Computed values

the aqueous cleavage of the Si-O bond of SiF3-OSi(OH)3 (a cluster model of SiO2) by H3PO4, 6 further explicit waters, etchant at 1 mol/L, associative path | ωB97M-V/SMD//B3LYP-D4 (remark: this method missed its lab check; the change with temperature is unreliable; a lower path may exist) | Δ‡G at 80 °C (greatest increase from the reactants or any preceding local minimum) 51.3 kJ mol⁻¹ | log10(k_Eyring/s⁻¹) per bond at 80 °C with 1 mol/L etchant 5.3 | Δ‡G at 160 °C (greatest increase from the reactants or any preceding local minimum) 70.3 kJ mol⁻¹ | log10(k_Eyring/s⁻¹) per bond at 160 °C with 1 mol/L etchant 4.5